First-principles data

Compound & Symmetry & Method & Remark & Result \\
\hline
Nb$_2$Ni$_3$Si & P6$_3$/mmc & r²SCAN & - & maximum magnetic moment on an individual atom 0.56 μ_B; magnetization 0.46 T; spin polarization ratio at the Fermi energy (absolute value) 16 % \\
NbMo3Co4Si4 & C2 & r²SCAN & - & maximum magnetic moment on an individual atom 0.90 μ_B; magnetization 0.29 T; spin polarization ratio at the Fermi energy (absolute value) 13 %; FM stabilisation energy against the most favourable competing order 20 meV per magnetic atom \\
Fe$_2$Zn & C2/m & r²SCAN & - & maximum magnetic moment on an individual atom 2.83 μ_B; magnetization 1.68 T; spin polarization ratio at the Fermi energy (absolute value) 44 %; FM stabilisation energy against the most favourable competing order 4.8 meV per magnetic atom \\
La6IrO12 & R-3 & r²SCAN & - & maximum magnetic moment on an individual atom 1.22 μ_B; magnetization 0.00 T; FM stabilisation energy against the most favourable competing order -1 meV per magnetic atom \\
Sc$_4$MgRu$_6$As$_6$ & Im$\bar{3}$m & r²SCAN & the magnetic order is undecided & maximum magnetic moment on an individual atom 0.17 μ_B; magnetization 0.04 T; spin polarization ratio at the Fermi energy (absolute value) 20 %; FM stabilisation energy against the most favourable competing order 2 meV per magnetic atom \\
ScCrO4 & I41/amd & HSE06 & - & maximum magnetic moment on an individual atom 0.78 μ_B; magnetization 0.17 T; FM stabilisation energy against the most favourable competing order 1 meV per magnetic atom \\
Zn$_4$Fe$_2$O$_7$ & P2/m & r2SCAN+U & - & maximum magnetic moment on an individual atom 3.72 μ_B; magnetization 0.00 T; FM stabilisation energy against the most favourable competing order -157 meV per magnetic atom \\
Mn$_8$Ga$_2$Al$_7$Sn & P4/nmm & r²SCAN & - & maximum magnetic moment on an individual atom 3.38 μ_B; FM stabilisation energy against the most favourable competing order -55 meV per magnetic atom \\